Simulation summary

At the TASK level, a carbon dangling bond back-bonded to three silicon atoms near the interface of SiO2 on the polar basal faces of 4H-SiC (model #3) (0.9 Å into the 4H-SiC from its (000-1) carbon-face interface with SiO2 (interface 2)) (remark: one site in one model; the same calculation in HSE06 failed its lab check) shows a thermodynamic transition level ε(0/-1) relative to the 4H-SiC valence band maximum of 1.39 eV.